single Hf adatom at a triangular-microfacet step edge (B step) on the (111) face of Rh by transition-state theory on RPBE with PBEsol's prefactor (remark: the same calculation in r2SCAN+rVV10 missed its lab check on barriers; the prefactor is assumed, and may be tenfold off) → Γex per path for step descent at 25 °C 1.1e+08 s⁻¹, Γex per path for step descent at 100 °C 7.9e+08 s⁻¹, Γex per path for step descent at 250 °C 7.2e+09 s⁻¹, Γex per path for step descent at 400 °C 2.5e+10 s⁻¹
a single Al adatom at a B step (with a triangular microfacet), with Co in every second site of its edge, of Al(111) by transition-state theory on RPBE with PBEsol's prefactor (remark: the same calculation in r2SCAN+rVV10 missed its lab check on barriers; the adatom is metastable, as it's lower once it enters or rearranges the surface; the clean slab's structure differs between functionals; the added element's arrangement is assumed; the prefactor is assumed, and may be tenfold off; only a scale, as the barrier is under 3 kT) → Γex per path for step descent at 25 °C 2e+12 s⁻¹, Γex per path for step descent at 100 °C 2.4e+12 s⁻¹, Γex per path for step descent at 250 °C 3e+12 s⁻¹, Γex per path for step descent at 400 °C 3.4e+12 s⁻¹
a single Ir adatom at a B step (with a triangular microfacet), with Zn in every second site of its edge, of Ir(111) by transition-state theory on r2SCAN+rVV10 (remark: this method missed its lab check on barriers; the adatom is metastable, as it's lower once it enters or rearranges the surface; the added element's arrangement is assumed; the prefactor is assumed, and may be tenfold off) → Γex per path for step descent at 25 °C 16000 s⁻¹, Γex per path for step descent at 100 °C 680000 s⁻¹, Γex per path for step descent at 250 °C 5.1e+07 s⁻¹, Γex per path for step descent at 400 °C 5.6e+08 s⁻¹
a single Ni adatom at a B step (with a triangular microfacet) of Co(0001) by transition-state theory on RPBE (remark: the same calculation in r2SCAN+rVV10 missed its lab check on barriers; the prefactor is assumed, and may be tenfold off) → Γex per path for step descent at 25 °C 2.1e+08 s⁻¹, Γex per path for step descent at 100 °C 1.4e+09 s⁻¹, Γex per path for step descent at 250 °C 1.2e+10 s⁻¹, Γex per path for step descent at 400 °C 4e+10 s⁻¹
single Fe adatom at a close-packed step of Ag(100) by transition-state theory on r2SCAN+rVV10 (remark: this method missed its lab check on barriers; the adatom is metastable, as it's lower once it enters or rearranges the surface; the prefactor is assumed, and may be tenfold off) → Γex per path for step descent at 25 °C 5.1e+07 s⁻¹, Γex per path for step descent at 100 °C 4.8e+08 s⁻¹, Γex per path for step descent at 250 °C 6.3e+09 s⁻¹, Γex per path for step descent at 400 °C 2.6e+10 s⁻¹
single Nb adatom at a close-packed step of Ta(110) by transition-state theory on PBEsol (remark: the same calculation in r2SCAN+rVV10 missed its lab check on barriers; the prefactor is assumed, and may be tenfold off) → Γex per path for step descent at 25 °C 430000 s⁻¹, Γex per path for step descent at 100 °C 9.4e+06 s⁻¹, Γex per path for step descent at 250 °C 3.1e+08 s⁻¹, Γex per path for step descent at 400 °C 2.2e+09 s⁻¹
a single Mg adatom at a B step (with a triangular microfacet) of Hf(0001) by transition-state theory on r2SCAN+rVV10 with PBEsol's prefactor (remark: this method missed its lab check on barriers; the slab's magnetism may be an artefact; the prefactor is assumed, and may be tenfold off) → Γex per path for step descent at 25 °C 2.7e-05 s⁻¹, Γex per path for step descent at 100 °C 0.072 s⁻¹, Γex per path for step descent at 250 °C 590 s⁻¹, Γex per path for step descent at 400 °C 87000 s⁻¹
Nb monomer at an A step (square microfacet) on Pt(111) by transition-state theory on PBEsol (remark: the same calculation in r2SCAN+rVV10 missed its lab check on barriers; the adatom is metastable, as it's lower once it enters or rearranges the surface; the prefactor is assumed, and may be tenfold off; only a scale, as the barrier is under 3 kT) → Γex per path for step descent at 25 °C 7.9e+11 s⁻¹, Γex per path for step descent at 100 °C 1.1e+12 s⁻¹, Γex per path for step descent at 250 °C 1.6e+12 s⁻¹, Γex per path for step descent at 400 °C 1.9e+12 s⁻¹
single Sn adatom at a triangular-microfacet step edge (B step) on the (111) face of Pd by transition-state theory on PBEsol (remark: the same calculation in r2SCAN+rVV10 missed its lab check on barriers; the program warned about an electronic state; the prefactor is assumed, and may be tenfold off) → Γex per path for step descent at 25 °C 2e+08 s⁻¹, Γex per path for step descent at 100 °C 1.2e+09 s⁻¹, Γex per path for step descent at 250 °C 9.8e+09 s⁻¹, Γex per path for step descent at 400 °C 3.1e+10 s⁻¹
single Mn adatom at a close-packed step of Au(100) by transition-state theory on r2SCAN+rVV10 (remark: this method missed its lab check on barriers; the prefactor is assumed, and may be tenfold off) → Γex per path for step descent at 25 °C 1.3e+08 s⁻¹, Γex per path for step descent at 100 °C 1.1e+09 s⁻¹, Γex per path for step descent at 250 °C 1.2e+10 s⁻¹, Γex per path for step descent at 400 °C 4.3e+10 s⁻¹
single Bi adatom at a close-packed step of V(110) by transition-state theory on r2SCAN+rVV10 with PBEsol's prefactor (remark: this method missed its lab check on barriers; the search for paths was incomplete; the adatom is metastable, as it's lower once it enters or rearranges the surface; the prefactor is assumed, and may be tenfold off) → Γex per path for step descent at 25 °C 4.3e+07 s⁻¹, Γex per path for step descent at 100 °C 3.2e+08 s⁻¹, Γex per path for step descent at 250 °C 3.1e+09 s⁻¹, Γex per path for step descent at 400 °C 1.1e+10 s⁻¹
single Rh adatom at a close-packed step of Ni(100) by transition-state theory on r2SCAN+rVV10 with RPBE's prefactor (remark: this method missed its lab check on barriers; the prefactor is assumed, and may be tenfold off) → Γex per path for step descent at 25 °C 0.036 s⁻¹, Γex per path for step descent at 100 °C 23 s⁻¹, Γex per path for step descent at 250 °C 35000 s⁻¹, Γex per path for step descent at 400 °C 2e+06 s⁻¹